Calculated properties

formula; space group; case; functional; remark; result
Ba2MgAs2; Cmc21; Al on Mg's site, in the growth that favours it most; r²SCAN+rVV10 with HSE06 band edges; -; "defect formation energy of the +1 charge state for E_F at the valence band edge -0.45 eV; defect formation energy of the 0 charge state for E_F at the valence band edge 0.99 eV; defect formation energy of the -1 charge state for E_F at the valence band edge 2.85 eV"
Sr5Ti2N6; C2/c; Tm on Sr's site, site 8f at 0.16 0.38 0.72, in the growth that favours it most; r²SCAN with HSE06 band edges; further charges may be stable; formation energy ΔE_f with the Fermi level at the center of the bandgap 0.46 eV
Pr-Sn compound Pr5Sn3; P63/mcm; (0001)-oriented surface, terminated by half a plane of Pr over Pr3Sn3; r2SCAN meta-GGA; -; out-of-plane displacement of outer praseodymium atoms (positive away from the slab centre) -0.20 Å
Fe-Pd compound FePd2; I4/mmm; dilute Ge dopant; r2SCAN meta-GGA; "it replaces Fe; with a chemical potential of -0.19 eV for the replaced atom"; solution energy referenced to the solute's elemental chemical potential -0.93 eV
Ta2CSeS; P3m1; -; r²SCAN+rVV10; -; average volume per atom 17 Å3/atom
HgBeSe2; I-42d; (102) surface, ending in Se over Hg2Be2Se2, from the bulk band edges; HSE06 hybrid DFT; -; VBM depth below vacuum 6.1 eV
Li4Ca2MgSi2N6; C2/m; (11-1) surface, ending in Li over LiCaN; r2SCAN meta-GGA; -; calculated E_g(surface) 2.48 eV
InGeS3(2-1-15) surface; P-31m; terminated by 0.5 S (out of InGeS3) over Ge0.5S1.5 (out of InGeS3), InGe0.5S1.5 (out of InGeS3), InGeS2.5 (out of InGeS3) and InGeS3, from the bulk band edges; HSE06 hybrid DFT; -; electron affinity χ 5.3 eV
bixbyite In2O3; Ia-3; H interstitial defect next to a F interstitial defect (H_i–F_i); r2SCAN meta-GGA; F_i can rearrange into a lower defect; binding energy of the complex for F_i (q = -1) + H_i (q = +1) ⇌ (F_i-H_i) (q = 0) (> 0 is attractive) 0.84 eV
CaSiP2(102) surface; P41212; terminated by P over 3 Ca (out of Ca3Si), CaSi (out of Ca3Si) and P, from the bulk band edges; HSE06 hybrid DFT; -; electron affinity χ 3.3 eV
C9H11Cd2NO13; P-1; (100) surface, ending in H (out of H2O2) over half a plane of H, HO2 (out of H2O2) and 2 O, from the bulk band edges; HSE06 hybrid DFT; -; VBM depth below vacuum 7.5 eV
magnesium oxide MgO; -; N substituting for O next to Al substituting for Mg (N_O–Al_Mg); HSE06 hybrid DFT; Al_Mg–N_O(+4) may not be converged; "metastable (4+/3+) defect level above the top of the valence band 0.38 eV; metastable (4+/3+) defect level below the bottom of the conduction band 6.16 eV"
La2O2Se; P-3m1; -; r²SCAN with HSE06 band edges; -; "Fermi-level limit for hole doping measured upward from the top of the valence band 0.00 eV; n-type Fermi-level limit below the conduction band edge -0.36 eV"
strontium vanadium oxide Sr2V2O7; C2/m; (010)-oriented surface, terminated by Sr over 2 O; r2SCAN meta-GGA; -; surface energy σ 0.6 J/m^2
MnTa2Te6; C2/m; -; r²SCAN+rVV10; -; "exfoliation energy 25.0 meV Å⁻²; exfoliation energy 102 meV/atom; single-layer electronic density of states at the Fermi energy 0.31 per eV per atom; monolayer work function 4.93 eV; layer thickness between outermost atomic planes 3.98 Å"
rubidium manganese hydride Rb3MnH5; I4/mcm; (101)-oriented surface, terminated by half a plane of H over H and Rb, from the bulk band edges; r2SCAN meta-GGA; -; electron affinity χ 1.6 eV
Y-Sc-Al compound Y3ScAl8; R3m; (01-12)-oriented surface, terminated by 6 Al over 2 Y; r2SCAN meta-GGA; -; workfunction 4.4 eV
Mn2GeC(0001) surface; P63/mmc; terminated by half a plane of Ge over Mn; r2SCAN meta-GGA; -; out-of-plane displacement of outer germanium atoms (positive away from the slab centre) 0.01 Å
BaSr2GaO4F; I4/mcm; interstitial H; HSE06 hybrid DFT; -; "(+/-) defect level above the top of the valence band 4.23 eV; (+/-) defect level below the bottom of the conduction band 1.50 eV"
antiperovskite Ca3BiN; -; N interstitial migration, path: the easiest; HSE06 on a learned potential's paths; -; migration energy ΔE_m 1.09 eV
silver bismuth indium sulfide AgBi2InS5; Cmc21; S vacancy defect (Vac_S), 4a site (0, 0.43, 0.93), most favorable growth conditions for the defect; r²SCAN with HSE06 band edges; -; formation energy ΔE_f with the Fermi level at the center of the bandgap 0.74 eV
yttrium molybdenum oxide Y6MoO12; R-3; Y vacancy defect (Vac_Y); r²SCAN with HSE06 band edges; further charges may be stable; "ZPL for capture of a valence-band hole (initial charge state 0) 1.84 eV; lattice relaxation energy for hole capture by the 0 charge state 1.53 eV"
bismuth scandium sulfide BiScS3; P21/m; Bi self-interstitial (Bi_i), growth conditions most conducive to defect formation; r²SCAN+rVV10 with HSE06 band edges; further charges may be stable; formation energy ΔE_f with the Fermi level at the center of the bandgap 0.44 eV
Ta3SiTe6; Pnma; -; r²SCAN+rVV10; -; "layer strain upon isolation from the bulk 0.0 %; bulk interlayer spacing 7.11 Å; shortest interatomic distance between layers 3.95 Å"
aluminum titanium nitride AlTi4N3; P63/mmc; dilute Fe dopant; r2SCAN meta-GGA; it replaces Al; "heat of solution ΔH_sol at the solubility limit 1.01 eV; volume change ΔV -0.7 Å³ per solute atom; solute magnetic moment 3.0 Bohr magnetons"
high-pressure clinoenstatite (MgSiO3); C2/c; Si-on-Mg antisite defect (Si_Mg), crystallographic site 4e, x/a = 0, y/b = 0.1, z/c = 0.25; r²SCAN with HSE06 band edges; further charges may be stable; "ZPL for capture of a valence-band hole (initial charge state 0) 4.72 eV; lattice relaxation energy for hole capture by the 0 charge state 1.74 eV; average phonon energy for hole capture in charge state 0 73 meV; lower bound on the Huang–Rhys factor S for hole capture in charge state 0 23.7; classical hole capture barrier (q = 0) 1.28 eV; peak emission energy E_em for hole capture at charge 0 (if radiative) 2.98 eV"
wurtzite BP; P63mc; (10-10) surface, ending in BP over BP, from the bulk band edges; r2SCAN meta-GGA; -; electron affinity χ 3.7 eV
Dy2CuB8O16; P21/c; -; r2SCAN meta-GGA; -; local magnetic moment on Cu excluding 4f moments 0.71 Bohr magnetons
Ba(PF6)F; P-1; F vacancy defect (Vac_F), site multiplicity 2, Wyckoff letter i, coordinates 0.28, 0.59, 0.59; r²SCAN with HSE06 band edges; -; "ZPL for capture of a valence-band hole (initial charge state -1) 4.86 eV; lattice relaxation energy for hole capture by the -1 charge state 2.71 eV; average phonon energy for hole capture in charge state -1 53 meV; lower bound on the Huang–Rhys factor S for hole capture in charge state -1 51.1; classical hole capture barrier (q = -1) 0.43 eV; peak emission energy E_em for hole capture at charge -1 (if radiative) 2.15 eV"
Sc2TeSe2(010) surface; Immm; terminated by Sc2TeSe2 over Sc2TeSe2, from the bulk band edges; HSE06 hybrid DFT; -; VBM depth below vacuum 5.5 eV
silver chromium telluride AgCr2Te4; Fd-3m; -; r²SCAN+rVV10; -; "nearest-neighbour Ag–Te distance 2.71 Å; nearest-neighbour Cr–Te distance 2.73 Å"
Ba2CuSi2O7(001) surface; P-421m; terminated by 2 Ba over 2 O; r2SCAN meta-GGA; -; out-of-plane displacement of outer barium atoms (positive away from the slab centre) -0.41 Å